DFT results

1. (101) surface of α-cristobalite SiO2 with a single-silanol density of 4.9 nm⁻², C atom (in C6H15HfN2; bonded to H, N, C and Hf) of the adsorbed product of the step O-Hf(NEtMe)3* → O-Hf(NEtMe)(NMeCHMe)* + HNEtMe (earlier: Hf(NEtMe)4 binds at O-H and loses NEtMe as HNEtMe), adsorbate coverage of 0.61 per nm²: r2SCAN+rVV10 (remark: the product may have lower forms) carbon–hydrogen bond length 1.10 Å, carbon–nitrogen bond length 1.47 Å, bonded C–C distance 1.52 Å, carbon–hafnium bond length 2.19 Å, height above the topmost non-hydrogen atom of the adsorbate-free surface 2.6 Å